1. tetragonal cesium superoxide: r2SCAN+D3 spin magnetic moment μ_S on the oxygen atom 0.31 Bohr magnetons
2. tetragonal KO2 in I4/mmm: DFT-PBEsol spin magnetic moment μ_S on the oxygen atom 0.32 Bohr magnetons